When substitutional Ag on the Ga site in wurtzite GaN in P6$_{3}$mc (charge +1, spin 3/2, about C3v symmetry, nucleus: Ga with 4 N at 1.94 to 1.95 Å, 3.23 Å from the atom with the most spin, mean of 3 alike) is calculated with DD-PBE0 on HSE06 geometries, the ⁶⁹Ga quadrupolar coupling constant C$_{Q}$ is 10.3 MHz and the N↑ − N↓ in the atom's Voronoi cell is 0.000 electrons.